{"compound": "OH on Se's site in free-standing monolayer SnSe (puckered)", "method": "r2SCAN+rVV10", "remark": "one charge is never the lowest in HSE06 (negative U); such values missed their lab check", "donor level (0/+) above E_v [eV]": 0.96, "donor level (0/+) below E_c [eV]": 0.43, "CTL (+1/0) w.r.t. vacuum [eV]": -3.69, "acceptor level (−/0) above E_v [eV]": 0.78, "acceptor level (−/0) below E_c [eV]": 0.60, "CTL (0/-1) w.r.t. vacuum [eV]": -3.87}
{"compound": "N_O with added F near the a-SiO2/a-InGaZnO4 interface", "system": "within non-crystalline InGaZnO4, 3.0 Å from interface no. 1", "method": "DFT-r2SCAN", "remark": "one site in one model; includes a wider rearrangement of the stack; an unsure charge correction; its depth differs with its charge; not checked against measurements", "binding energy of F relative to a free F atom (positive if bound), Fermi level at the CBM of amorphous InGaZnO4 [eV]": 3.87}
{"compound": "hydroxylated α-Al2O3(1-102) (4.1 nm⁻² terminal OH, 4.1 nm⁻² bridging OH)", "system": "etch step *Al + *OH + HF(g) → *Al-F + H2O(g) (HF turning OH into H2O), 1.22 nm² surface cell", "method": "r2SCAN+rVV10", "remark": "not checked against measurements; a better way to the gas may need less", "desorption energy of the gas-phase product [eV]": 1.85}
{"compound": "amorphous HfO2 with 6.7 F per nm²", "system": "surface Hf atom (bonded to 5 O and F, and to N of the adsorbate; 3.3 Å below the adsorbate-free surface's top heavy atom) beside intact adsorbed Hf(NMe2)4, coverage 0.84 per nm²", "method": "r2SCAN ΔSCF on r2SCAN+rVV10 geometries", "remark": "its lab check passed, but had no case like this; one small patch, and a learned potential made the glass; the surface is metastable, as it has a lower form; less sure for a transition metal in a compound", "Hf 4f7/2 binding energy shift relative to the substrate peak [eV]": 0.41, "Hf 4f7/2 XPS shift due to initial-state effects, measured from the substrate's own peak [eV]": 0.44, "final-state (screening) contribution to the Hf 4f7/2 binding energy shift from the substrate line [eV]": -0.03}
{"compound": "reaction Ru(chd)(CO)3* → Ru(cyclo[CH2CHCHCHCHCH])(CO)3* + H* on Ru(10-15)", "system": "chd: 1,3-cyclohexadiene", "method": "harmonic transition-state theory on RPBE//rev-vdW-DF2", "remark": "the barrier may be far too high, as the path may not begin at the reactant's lowest pose; it probably has a faster way to split", "200 °C forward rate constant, log10(k/s⁻¹)": -4.2, "300 °C forward rate constant, log10(k/s⁻¹)": -1.3, "400 °C forward rate constant, log10(k/s⁻¹)": 0.7}
{"compound": "diamond (carbon)", "system": "Mg_{C}–V_{C} complex, charge +1, spin 3/2, about C2h symmetry, nucleus: C with 4 C at 1.53 to 1.56 Å, 4.46 Å from the atom with the most spin, mean of 4 alike", "method": "DFT-HSE06", "remark": "a state with opposed spins is lower; the ground state is unsure", "¹³C hyperfine A-tensor eigenvalue closest to zero [MHz]": 4.23, "intermediate-magnitude principal value of the ¹³C hyperfine tensor [MHz]": 4.31, "¹³C hyperfine tensor eigenvalue with the largest absolute value [MHz]": 6.63, "core spin-polarisation contribution to the ¹³C Fermi contact term [MHz]": -0.70}
{"compound": "fluorinated bixbyite Y2O3(111), with 3.1 bridging F per nm²", "system": "surface Y atom (bonded to 5 O, and to O of the adsorbate; 1.4 Å below the adsorbate-free surface's top heavy atom; one of 3 alike) beside reacted HCOOH (split into CHO2 (on Y) and H (on O)), coverage 0.52 per nm²", "method": "r2SCAN ΔSCF on r2SCAN+rVV10 geometries", "remark": "its lab check passed, but had no case like this; its calibration, in a metal, may not carry over; other products may be lower; less sure for a transition metal in a compound", "binding energy E_b of the yttrium 3d5/2 level with respect to the vacuum level of the surface without adsorbates (calibrated to one measured line) [eV]": 161.49}
{"compound": "C(ads) on Al3Sc(111) with Al/Sc termination and 13.8 N(ads) per nm² already present", "system": "surface cell area 1.16 nm²", "method": "RPBE//rev-vdW-DF2", "remark": "the same calculation in rev-vdW-DF2 missed its lab check on clean surfaces; the surface itself rearranges; the layer rearranges into a higher form than its reference, and a lower one may exist; an adsorbed atom has sunk below the surface; an adsorbed state may be short-lived; the layer has a lower arrangement that the search missed; the layer is metastable; the clean surface was searched harder than the layer", "ΔΔE_ads vs. clean surface (positive = weaker binding) [eV]": 1.18}
{"compound": "SrTiO3 in the perovskite structure with 4 Bi and 4 Sc substituting for Sr and Ti, respectively, per 8 f.u.", "system": "SQS (one configuration), zero-stress relaxation, monoclinic Cc, pseudocubic a ≤ b ≤ c, single domain at 0 K, constant strain (clamped)", "method": "DFT-PBEsol", "remark": "the same calculation in r2SCAN+rVV10 missed its lab check; the cell is polar, so this may be a frozen ferroelectric's response; omits the quantum motion that keeps real SrTiO3 non-polar", "a-axis large-signal dielectric constant κ for a ±1 MV/cm field swing": 54.0, "ΔP_a at E = 1 MV/cm (stiffer polarity) [μC/cm²]": 4.59, "energy storage density (ESD) at 1 MV/cm in the stiffer of the ±a directions [J/cm³]": 2.28, "field-induced polarization along a at 1 MV/cm (softer sense) [μC/cm²]": 4.79, "volumetric energy density on charging to 1 MV cm⁻¹ in the dielectrically softer sense along a [J/cm³]": 2.43}
{"compound": "otherwise hydrogen-terminated Si(001)-2×1 surface", "system": "reaction SnH3* + H* → SnH2* + H2(g) (elimination from an adsorbed fragment; the group's H leaves with the other site's H) at the two atoms of one dimer (Si-SnH3 and Si-H), 2.36 nm² supercell", "method": "HSE06-D3(BJ)//r2SCAN+rVV10", "remark": "its k-points omit Γ, so the gap may be too wide", "calculated band gap of the thin slab before the reaction step (surface states included) [eV]": 2.41, "vacuum-referenced highest occupied level of the unreacted slab [eV]": -5.65, "lowest unoccupied energy level of the starting slab with respect to vacuum [eV]": -3.25, "calculated HOMO–LUMO gap of the thin slab at the TS (including surface states) [eV]": 1.54}
{"compound": "OH-terminated α-cristobalite SiO2(101) with 4.9 single Si-OH groups per nm²", "system": "band of the O-H stretch of hydrogen-bonded OH bonded to Si (2 modes per cell) at the reacting site before the step Hf-O-H* + InMe3 → Hf-O-InMe2* + CH4 (earlier: HfCl4 binds at O-H and loses Cl as HCl, then H2O replaces the grafted group's Cl with OH, releasing HCl (three times)), cell area 1.6 nm²", "method": "DFT-PBEsol", "remark": "such values missed their lab check in r2SCAN+rVV10", "intensity-weighted harmonic frequency ΣI_iω_i/ΣI_i [1/cm]": 3069}
{"compound": "β-Si3N4(0001) (NH2: 6.0/nm², NH: 6.0/nm²)", "system": "reaction N-H* + N-Sn(NMe2)3* → (N)2Sn(NMe2)2* + HNMe2 (later ligand exchange; following N-H* + Sn(NMe2)4 → N-Sn(NMe2)3* + HNMe2; the grafted Sn is bonded to one NH of the surface), 1.50 nm² supercell", "method": "r2SCAN+rVV10", "vacuum-referenced highest occupied level of the unreacted slab [eV]": -4.27, "lowest unoccupied energy level of the starting slab with respect to vacuum [eV]": -0.80, "outward dipole moment of the cell at the transition state relative to the unreacted surface [e Å]": -0.28}
{"compound": "amorphous In-Ga-Zn-O (In:Ga:Zn = 2:3:1)", "system": "O atom (bonded to 1 In and 2 Ga at 1.85 to 2.13 Å), defect-free quenched configuration #8", "method": "HSE06 on r2SCAN geometries", "remark": "such values missed their lab check; a learned potential made the glass", "¹⁷O NMR quadrupolar coupling parameter C_Q [MHz]": 5.48}
{"compound": "monoclinic zirconium oxide", "system": "C_{O}–Mg_{Zr} complex, charge 0, spin 1, on the O site with 3 Zr at a mean 2.09 Å, about C1 symmetry, nucleus: O with 1 C at 1.32 Å, 1 Mg at 2.16 Å and 2 Zr at 2.21 to 2.75 Å, 1.32 Å from the atom with the most spin", "method": "r2SCAN on HSE06 geometries", "nuclear quadrupole coupling constant of ¹⁷O [MHz]": -5.55, "local spin population from Voronoi analysis [electrons]": 0.277}
{"compound": "the gas-phase dissociative ionization e⁻ + WO2(OMe)2 → WO(OMe)2⁺ + O + 2 e⁻", "method": "CCSD(T)//ωB97X-D3(BJ)", "remark": "not checked against measurements", "thermodynamic threshold (T = 0 K) [eV]": 14.17}
{"compound": "Pt at the Σ13 (510)[001] symmetric tilt grain boundary in bcc Mo", "system": "most stable site, one solute atom per 0.76 nm²", "method": "DFT-r2SCAN", "shortest Pt-Mo distance from the solute [Å]": 2.86, "Bader charge on the Pt solute atom [e]": -1.15, "volume of the Voronoi polyhedron around the Pt solute [Å³]": 19.1}
{"compound": "galena (lead sulphide)", "space_group": "Fm-3m", "system": "point defect Nb_{Pb}, chemical potentials referenced to the elemental phases", "method": "rev-vdW-DF2 with HSE06 band edges", "remark": "not checked against measurements", "formation energy (E_F = E_g/2) [eV]": -0.49, "lowest-formation-energy charge state at midgap [e]": 3}
{"compound": "molybdenum monocarbide", "space_group": "P-6m2", "system": "vacancy-mediated migration of indium, on the C sublattice, in a pair with one C vacancy", "method": "optB86b-vdW on r2SCAN geometries", "remark": "not checked against measurements; an upper bound; activation energies built on it missed their lab check", "in-plane migration barrier, (001) plane [eV]": 2.53, "upper-bound activation energy for migration in three dimensions [eV]": 4.45, "maximum saddle-point energy of the dopant-moving jumps, with the lowest dopant–vacancy pair as zero [eV]": 2.02}
{"compound": "Ni2Al3", "space_group": "P-3m1", "system": "interstitial fluorine diffusion", "method": "DFT-r2SCAN", "remark": "not checked against measurements; one hop wasn't confirmed by a DFT saddle, so a barrier may be higher; reaching this path from the most stable site may cost more", "3D migration energy barrier E_m without zero-point correction [eV]": 3.50, "activation barrier for 3D migration including zero-point vibrational energy [eV]": 3.49}
{"compound": "Mo3Si", "space_group": "Pm-3n", "system": "N trapped at a vacancy of Si, N next to 4 Mo, one Mo atom moved from its own site to a site of Si, including the vacancy's formation, N taken from NH3 with release of H2, removed Si referred to the pure element", "method": "RPBE on rescaled r2SCAN geometries", "remark": "not checked against measurements", "solution energy without ZPE correction [eV]": 4.79, "solution energy E_sol with r²SCAN ZPE [eV]": 4.38}
{"compound": "amorphous-phase In2O3", "system": "O atom (neighbours In at 2.16 Å (which has 6 O), In at 2.19 Å (6 O), In at 2.19 Å (4 O), In at 2.35 Å (6 O); 2.59 Å from the defect) at interstitial H (charge -1; as H on metal; nearest metals In at 1.9 Å, In at 2.7 Å, In at 2.9 Å, In at 3.1 Å and In at 3.2 Å)", "method": "HSE06 ΔSCF on r2SCAN geometries", "remark": "not checked against measurements; a learned potential made the glass; usually not the lowest form at this charge; without the cell's charged background, about 0.2 eV higher per unit of positive charge", "O 1s chemical shift in binding energy, referenced to the average of all O sites in the defect-free film [eV]": -0.07}
{"compound": "Si(OSiH3)2(OH)-OH + HF2⁻ + NH4⁺ reaction (aqueous, Si-O cleavage, SiO2 cluster model)", "system": "associative mechanism, 3 additional explicit waters, preformed etchant complex at 1 mol/L", "method": "ωB97M-V/C-PCM//B3LYP-D4", "remark": "this method missed its lab check", "Gibbs free energy barrier at 25 °C (largest rise from the reactants or any preceding minimum) [kJ mol⁻¹]": 64.3, "log10 of the Eyring rate constant per bond (s⁻¹) at 25 °C and 1 M preassociated etchant": 1.5}
{"compound": "H_i in the interfacial region of HfSiO4 on Si(001)", "system": "0.2 Å into the amorphous HfSiO4 from interface 1, the upper (001) face of Si against HfSiO4, bonded to 1 Si at charge +1, bonded to 1 Si at charge -1, Fermi level at the VBM of Si, against H2 molecules", "method": "DFT-r2SCAN", "remark": "one site in one model; not converged with the cell's size; not checked against measurements", "E^f (q = +1) [eV]": -0.60}
{"compound": "the fourth transition state in the aqueous cleavage of the Si-N bond of Si(NH2)3-N(SiH3)2 (a cluster model of silicon nitride) by water (helped by H3PO4)", "system": "3 further explicit waters, etchant at 1 mol/L, associative path; at this point: Si-O forms", "method": "B3LYP-D4/C-PCM", "Si–N distance to the leaving group [Å]": 1.727, "magnitude of the unstable-mode frequency [1/cm]": 101, "internuclear distance of the nascent Si–O bond [Å]": 2.893, "angle between the incoming and leaving groups at the reaction center [deg]": 171}
{"compound": "Ru incorporated on the Si sublattice where Si-terminated CoSi2(111) meets Ti(0001) in a coincidence lattice", "system": "Si-site substitution (most open site), one solute atom every 0.86 nm², 7:12 lattice match of surface cells, rotated 10.9°, Ti under -2.2% and -2.2% strain", "method": "DFT-r2SCAN", "remark": "not checked against measurements; an idealized interface, with no sites tried inside the Ti; the partner has distorted; a lower, rearranged form isn't counted; the host has moments that may be an artifact; the interface was relaxed in a higher electronic state", "segregation energy relative to a substitutional site in bulk CoSi2 (negative = favorable segregation) [eV]": 0.24}
{"compound": "gas-phase electron-impact dissociative ionization e + CF3CHFCF3 → CF3CHFCF2⁺ + F + 2e", "system": "parent molecule: 1,1,1,2,3,3,3-heptafluoropropane", "method": "CCSD(T)//ωB97X-D3(BJ)", "thermodynamic threshold (T = 0 K) [eV]": 14.05}
{"compound": "aqueous-phase scission of the silicon–oxygen bond in SiF3-OSiH3 (a molecular model for SiO2) by the HF2⁻ ion", "system": "associative pathway, 4 additional explicit waters, etchant concentration 1 mol/L", "method": "PBE0-D3(BJ)/SMD//B3LYP-D4", "remark": "this method missed its lab check", "ΔG(separated reactants → reactant complex) at 25 °C [kJ mol⁻¹]": 25.1, "relative Gibbs energy of TS1 (Si-F bond forming and H transfer, 25 °C, separated reactants taken as zero) [kJ mol⁻¹]": 31.2, "ΔG of the first intermediate (adduct) vs. separated reactants at 25 °C [kJ mol⁻¹]": -20.7, "Gibbs free energy change from the free reactants to the second transition state (formation of the Si–F bond and 3 hydrogen transfers) at 25 °C [kJ mol⁻¹]": 9.4, "ΔG(separated reactants → adduct Int2) at 25 °C [kJ mol⁻¹]": -35.2, "G(TS3, Si-O breaking) − ΣG(isolated reactants) at 25 °C [kJ mol⁻¹]": -11.9}
{"compound": "Zr–N bond scission in ZrF3-NH2 (oxidized Zr nitride surface cluster) by aqueous H2O2 with retention of the O–O bond", "system": "3 extra explicit H2O, [etchant] = 1 M, incoming ligand coordinates to the metal first", "method": "LC-ωPBE-D3(BJ)/SMD//B3LYP-D4", "remark": "this method missed its lab check; the change with temperature is unreliable; the metal has fewer neighbors than in many solids, so may react far more easily than its film; the metal may hold too few waters; ωB97M-V's barriers on metals are below measured ones", "decadic logarithm of the Eyring–Polanyi rate per bond in s⁻¹ at 80 °C with etchant at 1 mol dm⁻³": 4.6}
{"compound": "amorphous In-Ga-O with In:Ga = 3:1", "system": "O atom (of a hydroxyl; neighbours Ga at 2.05 Å (which has 6 O), In at 2.15 Å (6 O); H at 0.973 Å; 0.97 Å from the defect) at interstitial H (charge +1; as a hydroxyl; nearest metals Ga at 2.2 Å, In at 2.6 Å, In at 3.0 Å, Ga at 3.1 Å and In at 3.2 Å)", "method": "LAK ΔSCF on r2SCAN geometries", "remark": "a learned potential made the glass; without the cell's charged background, about 0.2 eV higher per unit of positive charge", "O 1s chemical shift in binding energy, referenced to the average of all O sites in the defect-free film [eV]": 1.59}
{"compound": "amorphous In-Ga-Zn-O (In:Ga:Zn = 1:3:6)", "system": "Ga atom (bonded to 4 O at 1.80 to 1.94 Å), defect-free quenched configuration #6", "method": "DFT-r2SCAN", "remark": "such values missed their lab check; a learned potential made the glass; the sign means little, as η is near 1", "⁷¹Ga quadrupole coupling constant (C_Q) [MHz]": 24.4, "asymmetry η_Q of the quadrupole coupling tensor": 0.95}
{"compound": "adsorbate-free Ta (110) facet", "system": "Cl atom (bonded to 3 Ta of the surface) of the adsorbed product of the step TaCl5 → TaCl4* + Cl*, at a coverage of 0.81/nm²", "method": "r2SCAN+rVV10", "remark": "the product may have lower forms", "smallest r(Cl–Ta) to a substrate atom [Å]": 2.52, "longest Cl–Ta bond length to the surface [Å]": 2.75, "vertical distance above the highest heavy atom of the adsorbate-free surface [Å]": 1.8}
{"compound": "bare GaAs(110) surface", "system": "C atom (bonded to 3 H and N; one of 6 alike) of intact adsorbed ZrCp(NMe2)3, at a coverage of 0.74/nm²", "method": "HSE06 ΔSCF on r2SCAN+rVV10 geometries", "remark": "its lab check passed, but had no case like this", "binding energy E_b of the carbon 1s level with respect to the vacuum level of the surface without adsorbates (calibrated to one measured line) [eV]": 290.59}